Computed values

monoclinic TaNiRh (space group C2) | HISS (remark: doubtful) | calculated energy gap 0.0 eV
LaRuZn (space group P-62m), (10-10) surface, 12.0 Å film | hybrid DFT (HSE06) | calculated energy gap 0.0 eV
monoclinic InGaTe₃(010) surface (space group Cc), 6.4 Å slab | HSE12s | calculated energy gap 1.4 eV
monoclinic In₂Te₅ (space group C2/m), 2D form, 2L | DFT (LDA) | calculated energy gap 0.8 eV